{"compound": "Hf5Si3 on Si(111), with segregated S", "method": "DFT (r2SCAN)", "interface energy [J/m²]": 0.09}
{"compound": "Pd₂Si(112̄1)/LiCoO₂(0001)", "method": "r2SCAN+rVV10 with HSE06 band edges", "remark": "this method failed a lab check: a barrier's change between two metals on one substrate", "electron barrier [eV]": 2.49, "hole barrier [eV]": 1.76}
{"compound": "Cl_i at the SiO₂/Si₀.₅Ge₀.₅(001) heterointerface", "system": "1.62×10¹⁴ atoms/cm²", "method": "hybrid DFT (HSE06)", "remark": "a nearly equal site gives another shift; energies inside the insulator are largely the cost of charging the slab; an idealized interface; this method failed its lab check", "energy relative to the main interface site (as an interstitial, in the interior of Si0.5Ge0.5) [eV]": 2.21, "energy relative to the main interface site (as an interstitial, in the interface) [eV]": 0.00}
{"compound": "amorphous Ga2O3 on GaSb", "method": "dielectric-dependent PBE0", "remark": "a learned potential made the glass; this method failed its lab check", "theoretical insulator gap [eV]": 4.686}
{"compound": "Pt(111) on top of scheelite-type CaWO₄(112)", "method": "r2SCAN+rVV10 with HSE06 band edges", "electron barrier [eV]": 2.37}
{"compound": "P6/mmm YCu5(10-10) on Pnma Cs2S(101)", "method": "r2SCAN+rVV10", "shortest distance across [Å]": 2.22, "interface dipole [eV]": 3.05}
{"compound": "Fd-3m LuRh2(111) on F-43m CdTe(110)", "method": "r2SCAN+rVV10 with HSE06 band edges", "remark": "this method failed a lab check: a barrier's change between two metals on one substrate", "electron barrier [eV]": -0.02, "hole barrier [eV]": 1.31}
{"compound": "FeBO₃(101̄4)/KI(100)", "method": "r2SCAN+rVV10 with HSE06 band edges", "valence offset (film less substrate) [eV]": -2.16, "conduction offset (film less substrate) [eV]": -3.14}